At the DFT-r2SCAN level, the (100) surface of NaCo3Ru4O12 (Im-3) shows a surface energy of 1.5 J/m².